First-principles data

LiCaAlF6 (LiCAF) (+0.75% (0001) biaxial strain) was studied in PBEsol, where its CBM effective mass equals 0.58 mₑ.

TiCrC2 (R-3m) was studied in AM05, where its calculated band-gap energy equals 0.0 eV.